DFT results

the gas-phase ligand exchange Ru(C2H5)Cp(CO)2 + SiH2Cl2 → RuHCp(CO)2 + SiHCl2CH2CH3; ωB97M-V//ωB97X-D3(BJ) (remark: not checked against measurements; part of the path wasn't followed, so the barrier may be higher); activation enthalpy ΔH‡ at 298 K for the singlet pathway from isolated reactants 169.0 kJ/mol
gas-phase reaction SiCl(CH3)3 + SiH(OSiH3)3 → Si(CH3)3(Si(OSiH3)3) + HCl, second reactant: a molecular model of a hydride; surface modeled: silica; ωB97M-V//ωB97X-D3(BJ) (remark: not checked against measurements); activation enthalpy ΔH‡ at 298 K for the singlet pathway from isolated reactants 233.9 kJ/mol
gas-phase reaction WOF4 + SiH4 → W(O)HF3 + SiH3F; ωB97M-V//PBE0-D3(BJ) (remark: not checked against measurements); enthalpy of activation, ΔH‡, at T = 298 K for a single step, with separated reactants as the zero of enthalpy 98.2 kJ/mol; Gibbs free energy of activation at 298 K and 1 bar (one step, relative to separated reactants) 139 kJ/mol; Gibbs free energy of activation at 500 K and 1 bar (one step, relative to separated reactants) 167 kJ/mol; Gibbs free energy of activation at 700 K and 1 bar (one step, relative to separated reactants) 196 kJ/mol
gas-phase reaction Cd(OMe)2 → CdH(OMe) + HCHO; CCSD(T)//PBE0-D3(BJ) (remark: not checked against measurements); ΔH‡ (298 K), one step 149.2 kJ/mol
gas-phase reaction B(NiPr2)3 → B(NHiPr)(NiPr2)2 + propene; ωB97M-V//PBE0-D3(BJ) (remark: not checked against measurements); ΔH‡ (298 K), one step 287.4 kJ/mol; one-step Gibbs energy of the transition state relative to the reactants at 298 K and 1 bar 283 kJ/mol; one-step Gibbs energy of the transition state relative to the reactants at 500 K and 1 bar 280 kJ/mol; one-step Gibbs energy of the transition state relative to the reactants at 700 K and 1 bar 277 kJ/mol
gas-phase reaction Zn(NEt2)2 + NH3 → Zn(NH2)(NEt2) + HNEt2; CCSD(T)//PBE0-D3(BJ) (remark: not checked against measurements; the saddle lies below the separated products; the barrier from the reactants' complex may be much higher); enthalpy of activation, ΔH‡, at T = 298 K for a single step, with separated reactants as the zero of enthalpy 3.2 kJ/mol
gas-phase reaction Ti(tBu)(NMe2)3 → TiH(NMe2)3 + Me2C=CH2; ωB97M(2)//PBE0-D3(BJ) (remark: not checked against measurements); ΔH‡ (298 K), one step 153.1 kJ/mol
gas-phase addition Nb((CH3)3CN)(N(CH3)2)3 + HCl → Nb((CH3)3CNH)(N(CH3)2)3Cl; ωB97M-V//ωB97X-D3(BJ) (remark: not checked against measurements); activation enthalpy ΔH‡ at 298 K for the singlet pathway from isolated reactants -35.0 kJ/mol
gas-phase reaction MoO2I2 + SiH4 → MoO2HI + SiH3I; ωB97M(2)//PBE0-D3(BJ) (remark: not checked against measurements); enthalpy of activation, ΔH‡, at T = 298 K for a single step, with separated reactants as the zero of enthalpy 118.4 kJ/mol
gas-phase reaction Al(CH3O)I2 → AlHI2 + HCHO; ωB97M(2)//PBE0-D3(BJ) (remark: the same calculation in ωB97M-V missed its lab check on main-group barriers; the saddle lies below the separated products); enthalpy of activation at 298 K for a single step 183.9 kJ/mol
the gas-phase reaction YCp3 + HF → YCp2F + CpH; ωB97M(2)//PBE0-D3(BJ) (remark: not checked against measurements; the reactants first form a complex; the barrier from the reactants' complex may be much higher); enthalpy of activation, ΔH‡, at T = 298 K for a single step, with separated reactants as the zero of enthalpy -20.5 kJ/mol
gas-phase reaction Ga(iPr-amd)3 + H2O → Ga(OH)(iPr-amd)2 + HiPr-amd, iPr-amd: N,N'-diisopropylacetamidinato; ωB97M(2)//PBE0-D3(BJ) (remark: not checked against measurements; the barrier from the reactants' complex may be much higher); enthalpy of activation, ΔH‡, at T = 298 K for a single step, with separated reactants as the zero of enthalpy 31.4 kJ/mol
gas-phase abstraction pathway from BBr3 + H to BBr2 + HBr; PBE0-D3(BJ)//ωB97X-D3(BJ) (remark: the same calculation in ωB97M-V missed its lab check on activation energies; the saddle lies below the separated products); ΔH‡(298 K) relative to separated reactants on the doublet surface 51.0 kJ/mol
gas-phase reaction HfMe4 + NH3 → HfMe3(NH2) + CH4; ωB97M-V//PBE0-D3(BJ) (remark: not checked against measurements; the barrier from the reactants' complex may be much higher); enthalpy of activation, ΔH‡, at T = 298 K for a single step, with separated reactants as the zero of enthalpy 34.3 kJ/mol; Gibbs free energy of activation at 298 K and 1 bar (one step, relative to separated reactants) 77 kJ/mol; Gibbs free energy of activation at 500 K and 1 bar (one step, relative to separated reactants) 105 kJ/mol; Gibbs free energy of activation at 700 K and 1 bar (one step, relative to separated reactants) 131 kJ/mol
addition WO2Cl2(g) + SiH4(g) → W(SiH3O)(OH)Cl2(g); CCSD(T)//ωB97X-D3(BJ) (remark: not checked against measurements; strong spin-orbit coupling is left out; its basis overbinds saddles with such heavy atoms, so the barrier is probably too low); activation enthalpy ΔH‡ at 298 K for the singlet pathway from isolated reactants 208.1 kJ/mol
the gas-phase reaction Al(N(CH3)2)2(CH3) → AlH(N(CH3)2)(CH3) + CH3NCH2; PBE0-D3(BJ) (remark: the same calculation in ωB97M-V missed its lab check on main-group barriers; the saddle lies below the separated products); enthalpy of activation at 298 K for a single step 169.1 kJ/mol; single-step activation entropy at 298 K and 1 bar -2 J/(mol K)